DFT results

Formula & Space group & System & Method & Remark & Result \\
\hline
monoclinic VNb2Te4(10-1) surface & P21/m & - & r2SCAN+rVV10 & - & surface energy 0.68 J/m² \\
NaMnP & R-3m & (0001) surface & r2SCAN & - & surface energy 0.21 J/m² \\
monoclinic Fe3TeI4 & Pc & - & r2SCAN+U+rVV10 & - & net moment 0.00 μB per atom \\
tetragonal Re3Ti5Sr6Ba2O24 & P4/mmm & - & r2SCAN+U & - & largest atomic moment 1.09 μB; magnetisation 0.00 T; size of the spin polarisation at Fermi level 0.00 %; lead of parallel spins over the best other order -347 meV per magnetic atom \\
triclinic Ni2Y2O5 & P-1 & - & r2SCAN+U & - & density 5.63 g/cm³; energy above competing phases 94 meV/atom \\
Au2Si3Bi & P63/mmc & - & r2SCAN & - & energy of formation 0.28 eV per atom \\
NiTi2Te5 & Pm & - & r2SCAN+rVV10 & - & net moment 0.00 μB per atom \\
delafossite copper aluminum dioxide & R-3m & - & r2SCAN+rVV10 & - & energy of formation -2.33 eV per atom \\
hexagonal MoBa2N2 & P63/m & - & r2SCAN & - & energy above competing phases 129 meV/atom; states at Fermi level 0.34 per eV per atom \\
orthorhombic NbLuO3 & Pbcm & - & r2SCAN & - & density 8.61 g/cm³; energy above competing phases -44 meV/atom; cohesive energy 7.15 eV/atom \\
triclinic LaNi2O5N & P-1 & - & r2SCAN+U & - & largest atomic moment 1.67 μB; magnetisation 0.00 T; lead of parallel spins over the best other order -69 meV per magnetic atom \\
MnVO2 & R-3m & - & r2SCAN+U & - & bulk modulus 173 GPa \\
FeP3N6 & P43212 & - & r2SCAN+rVV10 & - & largest atomic moment 3.58 μB; magnetisation 0.00 T; lead of parallel spins over the best other order -47 meV per magnetic atom \\
Li4Pb3Ni3Nb2O16 & Cm & - & r2SCAN+U & - & energy of formation -1.84 eV per atom \\
rhombohedral Pb4Sr12Po3Te13 & R3m & - & r2SCAN+rVV10 & - & energy of formation -1.60 eV per atom \\
trigonal Sc2FeMnO6 & P31m & - & r2SCAN+U & the magnetic order is undecided & largest atomic moment 3.87 μB; lead of parallel spins over the best other order -115 meV per magnetic atom \\